We ran r2SCAN+rVV10, from the Fermi surface on BaCu8As4 in No. 87 and found that its mean free-carrier plasma frequency ω_pl is 3.24 eV.

We ran DFT (r2SCAN) on ZrTi4Tc3 in No. 123 and found that its calculated E_gap is 0.00 eV.

When IrS2 (Pnma) is measured, the density is 8.43 g/cm³ (298 K) and the cohesive energy is 4.77 eV per atom. We ran DFT (r2SCAN) on pyrite iridium disulfide and found that its ρ_calc is 9.10 g/cc, its energy relative to competing phases is 117 meV per atom, its cohesive energy is 4.75 eV/atom and its N(E_F) is 0.45 per eV per atom.

When ReTeS in No. 216 is calculated with hybrid DFT (HSE06), the calculated direct band gap is 1.15 eV.

We ran PBEsol, quasi-harmonic to first order on ScCu2Si2 in No. 139 and found that its average linear thermal expansion coefficient at 300 K (PBEsol) is 11.4 10⁻⁶/K, its average linear thermal expansion coefficient from 300 to 1000 K calculated with PBEsol is 12.4 10⁻⁶/K and its PBEsol Grüneisen parameter γ at 300 K is 1.72.

We ran PBE with spin-orbit coupling, by independent particles and with the shift to HSE06's gap, where absorption reaches 1 per μm on Mg2OsH6 in No. 148 (gap: HSE06, wavelength: 532, thickness: 500) and found that its photon energy at which the absorption coefficient reaches 1 μm⁻¹ with spin-orbit coupling is 4.96 eV.

We ran rev-vdW-DF2 on BiCdAsBr2 in No. 156 and found that its magnetic moment is 0.00 μB per atom.

We ran DFT (r2SCAN) on Ca2BeI6 in No. 8 and found that its ion-clamped dielectric constant (r²SCAN) is 3.83.

When Cs4Pb4Cl3F9 in No. 99 is calculated with DFT (r2SCAN), the ρ_calc is 5.10 g/cc, the energy relative to competing phases is 35 meV per atom and the cohesive energy is 3.76 eV/atom.

When La2CeO5 in Imm2 (no spin) is calculated with DFT (r2SCAN), the average volume per atom is 16.8 Å³/atom.

When ScGaO3 in No. 161 is calculated with r2SCAN, of the electrons alone, at long wavelengths, the refraction index is 2.067 and the n_max − n_min is 0.049.

When Cs2HgS2 in No. 55 is calculated with r2SCAN with spin-orbit coupling, the valence-band-edge spin splitting calculated with r²SCAN is 0.000 meV, the α_R (VBM, r2SCAN) is 0.00 eV Å, the r²SCAN spin-splitting energy ΔE at the CBM is 0.000 meV, the Rashba coupling strength α_R at the bottom of the conduction band in r2SCAN is 0.00 eV Å and the valley splitting at the valence band maximum (r2SCAN) is 0.000 meV.